Computed values

## monoclinic (P21/c) Hf0.5Zr0.5O2 with Sm on 12.5% of the cation sites and compensating vacancies on 3.12% of the O sites, stress-free, one quasi-random Hf14Zr14Sm4O62 cell
HSE06 results
remark: not checked against measurements
pseudocubic short-axis length: 5.195 Å
intermediate axis length of the pseudocubic unit cell: 5.229 Å
longest pseudocubic axis: 5.348 Å

## P21/c Hf0.5Zr0.5O2 with 9.38% of the cations replaced by Ti, 0 GPa, Zr15Hf14Ti3O64 quasirandom supercell, single configuration
PBEsol results
remark: not checked against measurements
pseudocubic short-axis length: 5.084 Å
intermediate axis length of the pseudocubic unit cell: 5.168 Å
longest pseudocubic axis: 5.269 Å

## antipolar orthorhombic (Pbca) HfO2 with La on 3.12% of the cation sites, Gd on 3.12% of the cation sites and compensating vacancies on 1.56% of the O sites, stress-free, one quasi-random Hf30LaGdO63 cell
LDA results
remark: not checked against measurements
pseudocubic short-axis length: 4.968 Å
intermediate axis length of the pseudocubic unit cell: 5.036 Å
longest pseudocubic axis: 5.199 Å

## Y,Ge-codoped m-Hf0.5Zr0.5O2 (P21/c), 6.25% Y and 3.12% Ge per cation site, compensating V_O on 1.56% of O sites, 0 GPa, Zr15Hf14Y2GeO63 quasirandom supercell, single configuration
r2SCAN+rVV10 results
remark: not checked against measurements
pseudocubic short-axis length: 5.144 Å
intermediate axis length of the pseudocubic unit cell: 5.210 Å
longest pseudocubic axis: 5.298 Å

## Hf0.5Zr0.5O2:Be (3.12 cat%) in the monoclinic P21/c phase with compensating V_O on 1.56% of sites, polar-phase (001) in-plane lattice, ε∥ = -2%, this phase in its lowest-energy epitaxial orientation, single quasirandom Zr16Hf15BeO63 supercell
LDA results
remark: not checked against measurements
pseudocubic short-axis length: 4.895 Å
intermediate axis length of the pseudocubic unit cell: 5.087 Å
longest pseudocubic axis: 5.296 Å

## monoclinic HfO2, space group P21/c, with Al on 6.25% and Nb on 6.25% of cation sites, polar-phase (001) in-plane lattice, ε∥ = -2%, this phase in its lowest-energy epitaxial orientation, single quasirandom Hf28Al2Nb2O64 supercell
LDA results
remark: not checked against measurements
pseudocubic short-axis length: 4.842 Å
intermediate axis length of the pseudocubic unit cell: 5.075 Å
longest pseudocubic axis: 5.268 Å

## antipolar orthorhombic (Pbca) HfO2 with Ti on 6.25% of the cation sites, clamped to the polar phase's (001) plane at -3% biaxial strain, in its own lowest orientation, one quasi-random Hf30Ti2O64 cell
PBEsol results
remark: not checked against measurements
pseudocubic short-axis length: 4.849 Å
intermediate axis length of the pseudocubic unit cell: 5.062 Å
longest pseudocubic axis: 5.243 Å

## Hf0.5Zr0.5O2 (monoclinic, P21/c), polar-phase (011) in-plane lattice, ε∥ = +3%, this phase in its lowest-energy epitaxial orientation, single quasirandom Hf16Zr16O64 supercell
LDA results
remark: not checked against measurements
pseudocubic short-axis length: 4.871 Å
intermediate axis length of the pseudocubic unit cell: 5.003 Å
longest pseudocubic axis: 5.354 Å

## HfO2:Al (6.25 cat%) in the monoclinic P21/c phase with compensating V_O on 1.56% of sites, polar-phase (001) in-plane lattice, ε∥ = 0%, this phase in its lowest-energy epitaxial orientation, single quasirandom Hf30Al2O63 supercell
PBEsol results
remark: not checked against measurements
pseudocubic short-axis length: 4.998 Å
intermediate axis length of the pseudocubic unit cell: 5.219 Å
longest pseudocubic axis: 5.251 Å

## polar orthorhombic (Pca21) HfO2, clamped to the polar phase's (011) plane at +3% biaxial strain, in its own lowest orientation
r2SCAN+rVV10 results
remark: not checked against measurements
pseudocubic short-axis length: 5.032 Å
intermediate axis length of the pseudocubic unit cell: 5.077 Å
longest pseudocubic axis: 5.388 Å

## antipolar Pbca-HfO2 with 12.5% of the host cations replaced by scandium and 12.5% by niobium, 0 GPa, Hf24Sc4Nb4O64 quasirandom supercell, single configuration
LDA results
remark: not checked against measurements
pseudocubic short-axis length: 4.922 Å
intermediate axis length of the pseudocubic unit cell: 4.983 Å
longest pseudocubic axis: 5.155 Å

## tetragonal (P42/nmc) Hf0.5Zr0.5O2 doped with Ge on 3.12% of the cation sites, plus uncompensated vacancies on 3.12% of the O sites, 0 GPa, Zr16Hf15GeO62 quasirandom supercell, single configuration
r2SCAN+rVV10 results
remark: not checked against measurements
pseudocubic short-axis length: 5.063 Å
intermediate axis length of the pseudocubic unit cell: 5.066 Å
longest pseudocubic axis: 5.189 Å